r2SCAN gives hexagonal HfMoN2 (P-6m2, hexagonal) a cell volume per atom of 11 Å^3/atom. LDA gives the (001) tetragonal YRh2Zn4 surface (P42/mnm, tetragonal) (thickness t = 10.3 Å) (remark: doubtful: it includes the strain energy of another functional's geometry) a γ_surf of 1.8 J m-2.